Calculated properties

- RbAlTi2O6 [#15]: hybrid DFT (HSE06) theoretical minimum direct band gap 4.90 eV, theoretical band gap with SOC 4.86 eV
- Cs2USe2Br2 [#139]: r2SCAN+rVV10 theoretical minimum direct band gap 0.98 eV, theoretical band gap with SOC 0.78 eV